{"compound": "RbFeO3", "space_group": "R-3m", "method": "MACE-MPA-0 (machine-learned potential)", "elastic constant C44 [GPa]": 9.95, "maximum zone-centre phonon frequency ω_max of the modelled cell [cm⁻¹]": 461.0, "Poisson's ratio (Hill)": 0.319, "polycrystalline longitudinal elastic wave velocity vl [km/s]": 4.390, "polycrystalline shear wave velocity [km/s]": 2.265, "Debye temperature from elastic wave velocities [K]": 294.7}
{"compound": "Mg4Hg2SeTe5", "space_group": "P3m1", "method": "DFT (PBEsol)", "elastic constant C44 [GPa]": 9.76, "Poisson's ratio (Hill)": 0.366, "polycrystalline longitudinal elastic wave velocity vl [km/s]": 3.244, "polycrystalline shear wave velocity [km/s]": 1.492, "Debye temperature from elastic wave velocities [K]": 156.4}
{"compound": "Al2InSc2N5", "space_group": "R-3m", "method": "PET-OMAD-S (machine-learned potential)", "elastic constant C44 [GPa]": 132.9, "Poisson's ratio (Hill)": 0.222, "polycrystalline longitudinal elastic wave velocity vl [km/s]": 8.754, "polycrystalline shear wave velocity [km/s]": 5.231, "Debye temperature from elastic wave velocities [K]": 793.0}
{"compound": "ZnPdRhLi", "space_group": "F-43m", "method": "DFT (PBEsol)", "elastic constant C44 [GPa]": 79.59, "Poisson's ratio (Hill)": 0.330, "polycrystalline longitudinal elastic wave velocity vl [km/s]": 4.880, "polycrystalline shear wave velocity [km/s]": 2.460, "Debye temperature from elastic wave velocities [K]": 350.2}